First-principles data

At the r2SCAN on HSE06 geometries level, the tantalum-chlorine pair (Ta_Zr–Cl_O) in monoclinic zirconia (charge -1, spin 1/2, on the O site with 3 Zr at a mean 2.09 Å, about C1 symmetry, nucleus: Zr with 6 O at 2.03 to 2.26 Å and 1 Cl at 2.60 Å, 3.64 Å from the atom with the most spin) (remark: not checked against measurements; this charge is never the stable one; the sign means little, as η is near 1) shows a quadrupolar coupling constant of ⁹¹Zr of 35.8 MHz.